DFT results

r2SCAN ΔSCF on r2SCAN+rVV10 geometries gives a surface Si atom (bonded to 3 N, and to O of the adsorbate; 0.3 Å below the adsorbate-free surface's top heavy atom; Si-N 1.69 to 1.72 Å, Si-adsorbate O 1.74 Å) beside reacted dicobalt hexacarbonyl tert-butylacetylene (split into C12H9Co2O6 (on N and Si) and H (on N)) on bare β-Si3N4(0001) (coverage 0.67 per nm²) (remark: its lab check passed, but had no case like this; the surface is metastable, as it has a lower form; other products may be lower) a Si 2p3/2 core ionization energy (relative to the vacuum level of the surface with no adsorbate, calibrated using one experimental peak) of 107.74 eV, a ΔEB(Si 2p3/2) relative to the substrate line of 0.94 eV, a Si 2p3/2 initial-state shift vs. the substrate line of 1.01 eV and a final-state contribution to the Si 2p3/2 core-level shift relative to the substrate peak of -0.07 eV. DFT-r2SCAN predicts that the 10 O atoms (those within 4 Å of the defect) at an O vacancy (charge +2; the missing O was bonded to 4 Zn; nearest metals Zn at 1.9 Å, Zn at 2.2 Å, Zn at 2.5 Å, Zn at 2.5 Å and Zn at 3.3 Å) in amorphous In-Zn mixed oxide with a molar In-to-Zn ratio of 1:5 (remark: not checked against measurements; a learned potential made the glass; without the cell's charged background, about 0.2 eV higher per unit of positive charge) has a mean initial-state chemical shift in O 1s binding energy with respect to the same sites in the defect-free host of 0.37 eV. PBEsol on r2SCAN geometries predicts that Si impurity in trigonal V2N (No. 162) (rich limits set by the pure elements or spontaneous vacancies, ignoring other compounds) (remark: not checked against measurements) has an equilibrium interstitial diffusion activation energy Q in the V-rich limit, measured from its lowest-energy site of 3.65 eV and an equilibrium interstitial diffusion activation energy Q in the N-rich limit, measured from its lowest-energy site of 5.34 eV. PBEsol+SOC + Landauer transport predicts that Ta at the grain boundary of a Σ3 (112)[1-10] symmetric tilt bicrystal of fcc Ir (substituting for Ir, 2.76 solute atoms per nm²) (remark: the same calculation in r2SCAN missed its lab check on pure metals' clean boundaries; the solute hardly binds there; the solute's site lies off the boundary plane; may not be converged) has an excess specific resistance relative to the clean boundary of 0.14 fΩ m², an ASR (area-specific resistance) of 0.741 fΩ m², a 1 − T̄ (T̄ = mean electron transmission probability) of 58.5 % and a ballistic Landauer conductance per unit area of 0.7889 ×10¹⁵ S/m². rev-vdW-DF2 predicts that the band of the Al-N stretch of N bonded to Al and two C (mixed with the motion of the slab's own bonds; symmetric N-C stretch of CH3 bonded to N; one mode per cell) at the reacting site after the step SiMe2(NMe2)2 → SiMe2(NMe2)* + NMe2* on clean α-Al2O3(0001) surface (1.4 nm² cell) (remark: such values missed their lab check in r2SCAN+rVV10; other bonds also changed, which the equation doesn't show; the product may have lower forms; less sure, as it couples to atoms that were held) has a ν̃_harm of 636 cm-1. RPBE//rev-vdW-DF2 predicts that Ni(CH2CHCH2)Cp adsorbed on Ni/Si-terminated NiSi(111) precovered with 2.6 H per nm² (1.16 nm² cell) (remark: the same calculation in rev-vdW-DF2 missed its lab check on clean surfaces) has a formation energy referenced to the Ni(allyl)Cp molecule in the gas phase of 0.11 eV and an adsorption energy difference from the bare surface (positive if weaker) of 0.68 eV. DD-r2SCAN gives the C_i-Ge_Si complex in diamond cubic Si (net spin 0 μB at charge 0 and 1 μB at charge -1) (remark: such values missed their lab check) an Eem for electron capture at q = 0 (vertical, if radiative) of 0.13 eV, a vertical absorption energy for exciting an electron from the defect at charge -1 to the conduction band of 0.38 eV, an Eem for hole capture at q = -1 (vertical, if radiative) of 0.77 eV and a Franck-Condon photoionization energy for hole release from charge 0 of 1.02 eV. DFT-r2SCAN gives the Ga_In-C_O complex in bixbyite In2O3 (No. 206) (in its lowest form at each charge) (remark: not checked against measurements) a ΔV_rel (q = +3, EF = EV) of 17.8 Å^3 and a defect relaxation volume in charge state +3 at EF = E_CBM of 34.0 Å^3. PBE0-D3(BJ)//ωB97X-D3(BJ) gives the gas-phase dissociative ionization e⁻ + Hf(allyl)(NMe2)3 → Hf(allyl)(NMe2)2⁺ + NMe2 + 2 e⁻ (remark: not checked against measurements) a thermochemical onset at 0 K of 8.76 eV. dielectric-dependent r2SCAN hybrid on r2SCAN geometries gives interstitial N at the threading edge (a-type) dislocation in SiC (P63mc) (4H polytype, Burgers vector 1/3⟨11-20⟩, line along [0001], glide plane (1-100), lowest core structure found, one defect per 10.1 Å of line) (remark: the same calculation in r2SCAN missed its lab check in Si; the clean core has a lower form, which was corrected for; may not be converged with the cell's size; a better reconstructed core would probably bind less) a binding energy to the dislocation in charge state 0 (positive = attractive) of 7.27 eV. PBEsol on HSE06 geometries predicts that the Zr_Si-Hf_Si complex in alpha-quartz SiO2 (charge +1, spin 1/2, about C1 symmetry, nucleus: Si with 4 O at 1.60 to 1.62 Å, 3.28 Å from the atom with the most spin) (remark: the isotropic part lacks core polarization) has a ²⁹Si isotropic hf coupling (Axx + Ayy + Azz)/3 of 1.88 MHz and an A_dip(²⁹Si) (A∥ = A_iso + 2A_dip) of -0.38 MHz. rev-vdW-DF2 gives CH3Cl on η2-CuAl(001), Al/Cu termination, axes chosen so that b < c < a a minimum adsorbate–surface Cl–Al distance of 2.62 Å, an internal C-H bond length of the adsorbate of 1.09 Å and an internal C-Cl bond length of the adsorbate of 1.81 Å. DFT-r2SCAN predicts that an O atom (bonded to 2 Ga and 1 Zn; 2.94 Å from the defect) at an O vacancy (charge +2; the missing O was bonded to 2 Ga and 2 Zn; nearest metals Ga at 2.2 Å, Zn at 2.4 Å, Ga at 2.4 Å, Zn at 2.7 Å and Zn at 2.8 Å) in amorphous Ga-Zn mixed oxide with a molar Ga-to-Zn ratio of 2:1 (remark: not checked against measurements; a learned potential made the glass; without the cell's charged background, about 0.2 eV higher per unit of positive charge; with the core hole its sign may differ) has an initial-state contribution to the O 1s binding energy shift from the average over O atoms in the defect-free film of -0.69 eV and an O 1s binding energy shift in the initial-state approximation, relative to the same atom without the defect of -0.03 eV. LAK on r2SCAN geometries gives InGaZnO4 (R3m) with Ce on 11.1% of the Zn sites (1.4×10²¹ cm⁻³) (crystal with Ga and Zn in separate layers, periodic array of neutral dopants, at the undoped r2SCAN lattice, no spin-orbit coupling) (remark: not checked against measurements) a scattering potential of the dopant for conduction electrons (product of cell volume and r.m.s. matrix element, wave vector change 0.73 Å⁻¹, 1.51 eV from the band edge) of 6 eV Å³. r2SCAN+rVV10 predicts that the reaction Si-O + HCl → Si-Cl + H-O of one molecule with one Si-O bond in Al2SiO5 with an amorphous structure (at one 1.59 Å bond picked as typical, with the attacked Si bonded to 4 O, and the leaving O to 1 Si and 1 Al at an angle of 143° to the bond) (remark: a learned potential made the glass) has a calculated Eg(Γ) before the molecule arrives of 4.51 eV. PBEsol on rescaled r2SCAN geometries predicts that Vac_N^0 in tetragonal Nb4N3 (No. 139) (the lowest of the inequivalent N sites, removed N referred to the pure element) (remark: not checked against measurements) has a ΔEf of 2.58 eV.